Calculated properties

KCrF3 (space group Pnma) / r2SCAN+rVV10 / formation energy -2.90 eV per atom
rhombohedral CdAgLuTe3 (space group R3m, #160) / HSE06 / computed least direct gap 2.05 eV
monoclinic PdLi3H7 (space group Cm, #8) / r2SCAN / formation energy -0.22 eV per atom
tetragonal Ba2Na2OTe2 (space group I4/mmm, #139) / HSE06 / computed band gap 2.51 eV
rhombohedral MoLi2Cl6 (space group R-3, #148) / r2SCAN+U+rVV10 / formation energy -1.52 eV per atom
monoclinic H3OAlF4 (space group C2/m, #12) / r2SCAN / electronic permittivity by r2SCAN 1.90
triclinic Fe4K13O17 (space group P-1, #2) / r2SCAN+U / computed band gap 0.57 eV
rock-salt SrSe (space group Fm-3m) / G0W0 with the Bethe-Salpeter equation (from r2SCAN) / energy of the lowest direct exciton by G0W0 and the Bethe-Salpeter equation 4.36 eV / computed binding energy of the exciton that the optical gap counts 0.28 eV
hexagonal Mo2VN3 (space group P6_3/mmc, #194) / r2SCAN / density 8.14 g/cm³ / cohesive energy 5.79 eV/atom / states at Fermi level 0.40 per eV per atom
La3LuHf4O14 (space group R-3m), element: Lu / r2SCAN, harmonic / lowest optical phonon at Γ (negative if imaginary) by r2SCAN -93 cm⁻¹ / highest phonon at Γ without the LO shift by r2SCAN 771 cm⁻¹ / lowest phonon among the waves that double the cell (negative if imaginary) by r2SCAN -87 cm⁻¹ / most imaginary phonon (negative, or 0 if there is none) by r2SCAN -93 cm⁻¹ / top of the phonon spectrum by r2SCAN 776 cm⁻¹
orthorhombic NbLi2KO4 (space group Ama2, #40) / PBEsol, Reuss's bound at 300 K / Reuss bulk modulus at 300 K by PBEsol 37 GPa
SrMg2Sb2 (space group P-3m1) / HSE06 / computed band gap 1.50 eV
monoclinic EuRb4Si2Se6 (space group C2, #5) / PBE / magnetic moment 0.54 μB per atom
triclinic VMnNaO4 (space group P-1, #2) / r2SCAN+U / computed band gap 2.39 eV
tetragonal VTiSi (space group P4/nmm, #129) / PBE / computed band gap 0.00 eV
orthorhombic barium magnesium fluoride (BaMgF4) (space group Cmc2_1, #36) / r2SCAN+rVV10 / density 4.64 g/cm³ / energy above competing phases 8 meV/atom / cohesive energy 5.33 eV/atom; vs lab value: density = 4.5 g/cm³